Calculated properties

Hf2Ti2Se5S3 (P1) / SevenNet-l3i5 (machine-learned potential) (remark: doubtful: it includes the strain energy of another functional's geometry) / ΔE_mix vs. C2/c HfTiS4 and C2/c HfTiSe4: 3.880 meV per atom